Crystal & Symmetry & Case & Method & Remark & Result \\
\hline
N$_4$Si$_3$ & #176 & (10$\bar{1}$0) cleavage through a layer of interstitial H, β-Si3N4-type structure, 4.53 H per nm² or 1 per primitive cell of the plane, neutral cell, cut between atomic planes 1.24 Å apart, with Si outermost on both sides, with H in the crystal before cleaving & r2SCAN meta-GGA & - & q$_{Bader}$(H) -0.04 e; shortest H-N interatomic distance 2.439 angstrom; atomic magnetic moment of hydrogen 0.37 Bohr magnetons; expansion perpendicular to the sheet 0.02 angstrom \\
V_OH defect (one H inside an O vacancy) in a-In-Sn-Zn-O with In:Sn:Zn = 1:1:1 & - & charge 0, with H bonded to Sn at 1.81 Å, and 2.38 Å from the nearest O & r2SCAN meta-GGA & a learned potential made the glass & Bader atomic charge of H -0.45 e \\